protolysis of Ti(CH3CH(CH3)O)4 by HI in the gas phase, giving Ti(CH3CH(CH3)O)3I and CH3CH(CH3)OH by ωB97X-D3(BJ) => Ti-O distance (reacting bond in the first reactant) 1.80 Å, Ti-O Mayer bond order (reacting bond in the first reactant) 0.97, Hirshfeld charge on the Ti in the first reactant 0.60 e, H-I distance (reacting bond in the second reactant) 1.61 Å, H-I Mayer bond order (reacting bond in the second reactant) 0.99
product adduct Ti(CH3CH(CH3)O)3Cl···CH3CH(CH3)OH of the gas-phase protolysis of Ti(CH3CH(CH3)O)4 by HCl, total electron spin 0 by ωB97X-D3(BJ) => Ti-O distance (bond that the reaction breaks) 2.24 Å, Ti-O Mayer bond order (bond that the reaction breaks) 0.35, H-Cl distance (bond that the reaction breaks) 2.43 Å, H-Cl Mayer bond order (bond that the reaction breaks) 0.04, Ti-Cl distance (bond that the reaction forms) 2.33 Å, Ti-Cl Mayer bond order (bond that the reaction forms) 0.87
first transition state for cleavage of the Ti–O bond in the TiO2 cluster model Ti(OH)3-OTi(OH)3 by HF2⁻ in aqueous solution, 4 further explicit waters, etchant at 1 mol/L, a path on which the metal first binds the new group; at this point: Ti-F forms by B3LYP-D4/C-PCM => Ti-O distance (bond to the leaving group) 1.809 Å, magnitude of the imaginary frequency 123 cm-1, Ti-F distance (forming bond) 2.729 Å, angle between the forming bond and the bond to the leaving group 81 degrees